First-principles data

## NbNi₃ intermetallic in Pmmn, (1 0 0) face, 8.4 Å film
WC results
calculated VBM–CBM gap: 0.00 eV

## platinum palladium telluride PtPdTe₄ in P2₁/c, (0 0 1) face, 6.6 Å film
r2SCAN meta-GGA results
calculated VBM–CBM gap: 0.26 eV

## Ca₂SbCl in P3m1, (11-20) face, 4.6 Å film
HSE06@PBE results
calculated VBM–CBM gap: 2.03 eV

## BaCl2, (10-10) film, about 14 Å thick, with F for the outermost Cl
PBE+D3(BJ) results
calculated VBM–CBM gap: 4.91 eV